DFT results

| compound | case | functional | remark | common logarithm of the vacancy jump frequency in s⁻¹ over the lowest barrier, charge state 0, at 100 °C | common logarithm of the vacancy jump frequency in s⁻¹ over the lowest barrier, charge state 0, at 250 °C | common logarithm of the vacancy jump frequency in s⁻¹ over the lowest barrier, charge state 0, at 400 °C |
|---|---|---|---|---|---|---|
| an O vacancy in amorphous InGaZnO4 of low density (5.53 g/cm³) | mean over sites | DD-PBE0 + transition-state theory with r²SCAN prefactors | a learned potential made the glass; not checked against measurements; in r2SCAN it would probably ionise first at most sites; a larger cell would probably lower r2SCAN's barrier at most sites | -11.9 | -4.5 | -0.4 |